First-principles data

Ta-Ag compound TaAg4 [C2/m] / GGA-PBEsol / mean bond length between the Ta site and its 12 nearest neighbours 2.860 angstrom